Simulation summary

ScCa2BiO6 in No. 146; r²SCAN (remark: doubtful); average electron effective mass 0.91 mₑ
InGa3PSb3 in No. 156, uniaxial strain ε = -1% along [0001]; r2SCAN+rVV10; strain energy 1.052 meV per atom; uniaxial normal stress (compression negative) -1.217 GPa
ScBiSbInO6 in No. 146, under 6 GPa; GGA-PBEsol (remark: without LO-TO splitting); ω_max(Γ) 667 cm^-1
Mg6AlSn in No. 123; HSE; mean density of states in a window of roughly ±0.2 eV centred on EF 0.348 states/eV per atom